r²SCAN+U+rVV10 run on WNCl2 (Cmcm) finished: density = 4.68 g/cm³, energy above competing phases = 227 meV/atom, states at Fermi level = 0.13 per eV per atom
GGA-PBE run on florenskyite (TiFeP) finished: density = 6.08 g/cm³, energy above competing phases = -103 meV/atom, cohesive energy = 5.64 eV/atom, states at Fermi level = 0.91 per eV per atom
r²SCAN+U run on Ce2ThBr10 (I4/mmm) finished: density = 4.89 g/cm³, energy above competing phases = 68 meV/atom
r²SCAN run on CaBeVN3 (Cc) finished: density = 3.07 g/cm³, energy above competing phases = 110 meV/atom, cohesive energy = 5.32 eV/atom
r²SCAN run on fluorite-type rhodium dihydride finished: density = 8.58 g/cm³, energy above competing phases = 22 meV/atom, states at Fermi level = 0.24 per eV per atom
r²SCAN+D4 run on Sb2O3 (Fd-3m) finished: density = 5.59 g/cm³, energy above competing phases = -37 meV/atom [measured: density = 5.5837 g/cm³ (senarmontite, cubic, 299 K, X-ray density)]
GGA-PBE run on CrCoB (Fmmm) finished: density = 7.48 g/cm³, energy above competing phases = 80 meV/atom, cohesive energy = 5.41 eV/atom, states at Fermi level = 0.75 per eV per atom
GGA-PBE run on hexagonal dipalladium silicide finished: density = 9.24 g/cm³, energy above competing phases = -106 meV/atom, cohesive energy = 4.68 eV/atom, states at Fermi level = 0.21 per eV per atom [measured: density = 9.589 g/cm³ (Fe2P type, X-ray density)]
r²SCAN+rVV10 run on Cu2SnBr6 (Cm) finished: density = 4.92 g/cm³, cohesive energy = 2.82 eV/atom
r²SCAN+rVV10 run on V2BrCl3 (Pmmn) finished: density = 3.62 g/cm³, cohesive energy = 4.12 eV/atom
GGA-PBE run on LiTaIrIn (F-43m) finished: density = 12.80 g/cm³, cohesive energy = 5.25 eV/atom
r²SCAN+U run on Tl2MnPdF6 (I4/mmm) finished: density = 6.98 g/cm³, energy above competing phases = 63 meV/atom
r²SCAN+U run on Co3Fe2Cl12 (P-31m) finished: density = 2.97 g/cm³, energy above competing phases = 0 meV/atom
r²SCAN run on ZrNi2ZnSb2 (R3m) finished: density = 7.86 g/cm³, energy above competing phases = 20 meV/atom, cohesive energy = 4.11 eV/atom, states at Fermi level = 0.16 per eV per atom
r²SCAN run on CsNaHgTe2 (I-4m2) finished: density = 5.55 g/cm³, energy above competing phases = -22 meV/atom, cohesive energy = 2.23 eV/atom
GGA-PBE run on Li5HS2 (P6_3/mmc) finished: density = 1.43 g/cm³, energy above competing phases = 35 meV/atom, cohesive energy = 3.14 eV/atom